DFT results

At the r2SCAN level, Ag6ZnGa5 (space group C2/m) shows an unscreened Drude plasma energy of 7.93 eV, a smallest principal Drude plasma energy ħω_p of 7.13 eV, a lowest plasmon frequency of 10.02 eV, a plasmonic figure of merit −ε′/ε″ at 633 nm of 1.4, an absorptance averaged over the solar spectrum in the opaque limit of 17 % and a fraction of daylight transmitted by a 10-nm-thick film of 21 %.
At the r2SCAN level, B<sub>2</sub>IrRhY (space group I-4m2, tetragonal) shows an unscreened Drude plasma energy of 5.02 eV, a smallest principal Drude plasma energy ħω_p of 4.47 eV, a lowest plasmon frequency of 10.98 eV, an absorptance averaged over the solar spectrum in the opaque limit of 49 %, a fraction of daylight transmitted by a 10-nm-thick film of 33 % and a width of the energy range where the principal components of Re ε differ in sign of 0.00 eV.
At the r2SCAN+rVV10 level, PSbY<sub>2</sub> (space group R-3m, rhombohedral) shows an unscreened Drude plasma energy of 2.41 eV, a smallest principal Drude plasma energy ħω_p of 2.22 eV, a lowest plasmon frequency of 15.66 eV, an absorptance averaged over the solar spectrum in the opaque limit of 62 %, a fraction of daylight transmitted by a 10-nm-thick film of 43 % and a width of the energy range where the principal components of Re ε differ in sign of 0.00 eV.
According to r2SCAN, ScMgIn (space group P63/mmc) has an unscreened Drude plasma energy of 3.00 eV, a smallest principal Drude plasma energy ħω_p of 2.67 eV, a lowest plasmon frequency of 12.61 eV, an absorptance averaged over the solar spectrum in the opaque limit of 44 %, a fraction of daylight transmitted by a 10-nm-thick film of 21 % and a width of the energy range where the principal components of Re ε differ in sign of 0.00 eV.